Calculated properties

Crystal	Symmetry	Case	Functional	Remark	Result
TaSi2	P6222	P migration by the interstitial mechanism, on the way P takes a site of Si and pushes that atom out, in the fastest direction, along [001]	r2SCAN+rVV10 + harmonic transition-state theory on rescaled r2SCAN geometries and vibrations	not checked against measurements; one saddle of the network is mostly a move of host atoms, with an assumed prefactor; most of the impurity would be trapped at vacancies, so a measured diffusivity would be lower	log₁₀[D(100 °C)/(m² s⁻¹)] -17.0; log₁₀[D(400 °C)/(m² s⁻¹)] -12.3; log₁₀[D(800 °C)/(m² s⁻¹)] -10.1; diffusion Ea (local Arrhenius slope, 400 °C) 0.78 eV; log₁₀ of the diffusivity prefactor in m²/s at 400 °C -6.4
Hf-doped Σ11 (332)[1-10] symmetric tilt grain boundary in bcc Mo	-	solute concentration at the boundary of 1 atom/0.93 nm²	RPBE	only its sign in r2SCAN was checked against measurements	Δ(2γ_int) per solute atom in the Rice-Wang model, solute at its most stable site on either fracture surface (negative = embrittling) -0.08 eV
baddeleyite-type hafnium oxide	-	Hf-site Sc next to Hf-site Zr, charge 0, spin 1/2, about C1 symmetry, nucleus: O with 3 Hf at 2.04 to 2.18 Å, 2.71 Å from the atom with the most spin	r2SCAN on HSE06 geometries	the sign means little, as η is near 1	¹⁷O quadrupolar coupling constant CQ -1.51 MHz
trigonal tantalum hemicarbide	P-3m1	Cr diffusion via vacancies, Ta-site substitutional–vacancy pair, vacancy also on the Ta site	PBEsol on r2SCAN geometries	-	magnetic moment of Cr in the lowest-energy state 1.25 Bohr magnetons